[r2SCAN+SOC] BaTeF6 (Fdd2), holes in the valence band (remark: The holes are so heavy that they may hop rather than move in bands, which the calculation assumes): S (900 K, doping 1e+18 cm⁻³) = 846 μV K⁻¹, S (900 K, doping 1e+19 cm⁻³) = 648 μV K⁻¹, S (900 K, doping 1e+20 cm⁻³) = 449 μV K⁻¹, S (900 K, doping 1e+21 cm⁻³) = 250 μV K⁻¹
[r2SCAN] Zn3Ga2Se6 (R3): conduction-band Fröhlich electron–phonon coupling constant = 0.487, electron-polaron binding energy Eb = 14 meV, e⁻ polaron eff. mass = 0.19 m_e, hole Fröhlich parameter αh = 1.29, binding energy of the hole polaron = 36 meV, m* (hole polaron) = 1.2 m_e
[r2SCAN] Cu5Si (Cmmm): dω_max/dP = 3.8 cm-1/GPa, −∂ln ν/∂ln V for the topmost phonon mode = 2.22, lowest mode Grüneisen parameter γi, excluding modes below 50 cm-1 = 1.93, B = 164 GPa
[r2SCAN] half-Heusler YPdSb (F-43m) (remark: signs depend on the cell's orientation): piezo constant e14 = 0.33 C/m2